Simulation summary

We ran r2SCAN+rVV10 on La2MgPtSe5 (P21/c) and found that its net moment is 0.0 μB/atom.
We ran r²SCAN on Fe8Nb3Zr (P-4m2) and found that its net moment is 1.4 μB/atom.
We ran r²SCAN on Ge2O7Si2Sr (R-3) and found that its net moment is 0.0 μB/atom.
We ran r²SCAN on perovskite LaNiO3 (R-3c) and found that its net moment is 0.2 μB/atom.
When La5PbGe2O (I4/mcm) is calculated with r²SCAN, the net moment is 0.0 μB/atom.
When Bi4Se5 (P4/mmm) is calculated with r2SCAN+rVV10, the net moment is 0.0 μB/atom.
We ran r²SCAN on tantalum dinitride (P-1) and found that its net moment is 0.0 μB/atom.
When CuAgC (P3) is calculated with r²SCAN, the net moment is 0.0 μB/atom.